First-principles data

cubic CTiZr (F-43m, cubic) was studied in r2SCAN, where its modulus of elasticity in shear equals 75 GPa and its modulus of elasticity in tension equals 189 GPa.
Within r2SCAN, the (0001) face of trigonal Au<sub>2</sub>C<sub>3</sub>Ta<sub>4</sub> (P-3m1, trigonal) is found to have a workfunction of 4.40 eV.